Calculated properties

When substitutional Nb on the Ta site in TaO2 in I4_1/a, no. 88 (1 out of 8) is calculated with DFT (LDA) (remark: doubtful: it includes the strain energy of another functional's geometry), the substitution energy is 0.4 eV. When the (11-20) surface of InZnVF6 in P312 (8.0 Å film) is calculated with DFT (PBEsol), the largest spin moment on one atom is 1.617 μB.